Q: What does PBEsol+DMFT give for Ir3Co3Sc2B4 in P6/mmm, No. 191 (+2.25% shear deformation between [1-100] and [0001])?
A: The max. long-lived d moment (PM state) is 0.265 μB, the maximum short-time (τ = 0) d-shell moment is 1.426 μB and the mass enhancement m*/m is 1.314.

Q: What does r2SCAN give for ordered BaMg0.5Cd0.5As2 in I-4m2, No. 119 (lattice fixed to that of Ba2MgZnAs4)?
A: The mean nearest-neighbour (NN) spacing is 2.910 Å and the mean Cd-site bond distance (CN = 8) is 2.815 Å.

Q: What does r2SCAN give for WNbCr2N4 in P3m1, No. 156 ((0001) in-plane biaxial strain of -0.8%)?
A: The DOS near EF (about ±0.2 eV) is 0.375 states/eV per atom and the average of the two in-plane principal stresses (tension taken as positive) is -4.395 GPa.

Task: estimate the PET-MAD-S 1.6 (machine-learned potential) result for Na3SiH7 in P4/mbm.
Answer: K0 27 GPa

Task: estimate the sX-LDA result for ordered Sn0.25Ge0.125Si0.625 in Amm2, No. 38.
Answer: calculated bandgap 0.43 eV

Task: estimate the MACE-MPA-0 (machine-learned potential) result for RbN3 in R-3m, No. 166.
Answer: volume 23.1 Å³/atom

Task: estimate the HISS result for PtIr3Al4 in Im-3m.
Answer: volume 13.4 Å³/atom

Q: What does PBEsol give for ordered CdS0.25Te0.75 in P3m1, No. 156?
A: The GH is 13.74 GPa, the aggregate Young's modulus Y (VRH) is 37.36 GPa, the elastic stiffness constant C11 is 63.03 GPa, the elastic stiffness constant C12 is 36.34 GPa and the elastic stiffness constant C13 is 31.48 GPa.